Crystal	System	Theory	Remark	⁶⁷Zn NQCC (C_Q) [MHz]	Quadrupole asymmetry parameter η
low-density a-InGaZnO₄ (ρ = 5.53 g/cm³)	Zn atom (bonded to 4 O at 1.92 to 2.03 Å), defect-free, melt-quenched sample 8	r²SCAN	such values missed their lab check; a learned potential made the glass	9.2	0.13